Computed values

1. simple cubic Bi: r²SCAN+rVV10 crystallographic density D_x 10.26 g/cc, cohesive energy 2.49 eV atom⁻¹, density of states at the Fermi level 0.525 per eV per atom [expt.: Bi (R-3m): cohesive energy = 209.6 kJ/mol, or 2.172 eV per atom (enthalpy of atomisation); Bi (rhombohedral, R-3m): density = 9.8 g/cm³ (298 K)]